Simulation summary

With DFT (r2SCAN), we obtain for CrB-type AlZr a modulus of rigidity of 74 GPa and a modulus of elasticity of 184 GPa.
With DFT (r2SCAN), we obtain for KBa4Bi3O (I4/mcm) a modulus of rigidity of 17 GPa and a modulus of elasticity of 42 GPa.
With DFT (r2SCAN), we obtain for Ru2BaGe2 (Fddd) a modulus of rigidity of 39 GPa and a modulus of elasticity of 104 GPa.
Calculations on YGaTe2 (R-3m) with r2SCAN+rVV10 yield a modulus of rigidity of 26 GPa and a modulus of elasticity of 63 GPa.